DFT results

[r²SCAN] bixbyite Y2O3, N_{O}-Al_{Y}, C1-symmetric defect with net charge +3: mean N–O distance (defect N to 2 O neighbours) = 1.493 angstrom, mean Al–O distance (defect Al to 3 O neighbours) = 1.773 angstrom, net spin magnetic moment = 0 μ_B
[PBEsol at r2SCAN's lattice] orthorhombic hafnium oxide (HfO2) (space group Pca21, #29), Zr_{Hf}-N_{O}, net charge +3, oxygen site of coordination number 3, defect symmetry C1: mean N–O distance (defect N to 2 O neighbours) = 1.444 angstrom